Computed values

formula, symmetry, method, theoretical bandgap [eV]
Cs4BaI6, I4/mmm, r2SCAN+rVV10, 3.47
CsAgBrCl, P4/nmm, r2SCAN+rVV10, 2.44
WNb2BaSe6, R32, r2SCAN+rVV10, 1.19
Ga2MgGe2O8, Cmce, DD-r2SCANH with spin-orbit coupling, 5.56
Pa2CaN4, P2/m, r2SCAN, 1.79
Zn4SI6, F-43m, HSE06, 3.03
LiCdAs, P4/nmm, HSE06, 0.63
Mn2SeS, R-3m, HSE06, 2.52
Sr2BN2Br, R-3m, HSE06, 3.59
VSnRbO4, P3, HSE06, 4.11
NbZrP, Pnma, r2SCAN, 0.00
Sr2AlSbO6, Fm-3m, HSE06, 4.25
RbTlF4, Pbcm, HSE06, 4.54
Sn2Na12Te3, P-3m1, r2SCAN, 0.00
AgFeNa2As2, P-4m2, r2SCAN, 0.22
Li2Cd3SiAs4, I-42m, HSE06, 1.09